Simulation summary

crystal, system, method, remark, "energy of the relaxed post-impact slab and all outgoing species at rest, relative to the initial slab plus the isolated projectile [eV]"
(100)-oriented silicon with 10.2 × 10¹⁴ chlorine atoms/cm² added to its bare p(2×2) asymmetric-dimer surface, "one impact of a neutral 35 eV Ar atom, incident along the normal, aimed at a point 0.1 Å from the middle of the widest gap between the top atoms, trajectory axis 0.29 Å from Cl sitting 1.1 Å below the top and 0.60 Å from Si sitting 3.0 Å below the top, slab temperature 0 K", RPBE on r2SCAN geometries, "not checked against measurements; one trajectory, not a mean", 5.65